Simulation summary

## amorphous phase of InGaZnO4 (270 K/ps quench), O atom (bonded to 1 In, 1 Ga and 2 Zn; 3.42 Å from the defect) at interstitial H (charge +1; as a hydroxyl; nearest metals Zn at 2.6 Å, Zn at 2.6 Å, Zn at 2.7 Å, In at 2.9 Å and Ga at 3.1 Å)
r2SCAN meta-GGA results
remark: such values missed their lab check; a learned potential made the glass
electric quadrupole coupling constant C_Q of the O-17 nucleus: -3.35 MHz
ηQ: 0.88